DFT results

Compound & Case & Theory & Shortest bond from adsorbate N to surface Mo [Å] & Longest N-H bond length within the adsorbate [Å] \\
\hline
NH$_3$ on Mo(110) with 1.8 preadsorbed CH$_2$CHCH$_2$ per nm² & 1.12 nm² cell & rev-vdW-DF2 & 2.31 & 1.03 \\